{"formula": "GeCrTe3", "case": "atomically thin sheet, +1.2% in-plane biaxial strain", "xc": "DFT (LDA)", "total magnetic moment per atom [Bohr magnetons per atom]": 0.60}
{"formula": "CaCuF4", "sg": "I4/mcm", "xc": "DFT (PBE)", "total magnetic moment per atom [Bohr magnetons per atom]": 0.17}
{"formula": "CoCrBr4", "sg": "Cmmm", "case": "at 6 GPa", "xc": "hybrid DFT (HSE06)", "total magnetic moment per atom [Bohr magnetons per atom]": 0.17}
{"formula": "Al2FeRu", "sg": "P4/mmm", "xc": "DFT (LDA)", "remark": "doubtful", "total magnetic moment per atom [Bohr magnetons per atom]": 0.20}